Calculated properties

Ga4 H4 K3 Rb1 [Pm]
functional: r2SCAN
energy relative to the composition-weighted average of KGaH and RbGaH in their R-3m forms: 2.101 meV atom⁻¹

Ga2 H2 K1 Rb1 [Cm]
functional: LDA
remark: doubtful: it includes the strain energy of another functional's geometry
energy relative to the composition-weighted average of KGaH and RbGaH in their R-3m forms: 3.336 meV atom⁻¹